crystal, space group, functional, cell parameter a [Å], unit-cell edge length b [Å], lattice constant c [Å], density [g/cc], mean nearest-neighbour distance [Å], "∠(a, c) of the conventional cell [deg]"
NbTiGe2Si2, "C2, #5", PBEsol, 4.878, 8.428, 4.986, 6.355, 2.578, 119.3